formula  symmetry  theory  mean ε2 over 800–2500 nm (interband only, no Drude term)
Mg$_{4}$Pd$_{5}$Au$_{4}$  I4/m  r2SCAN  33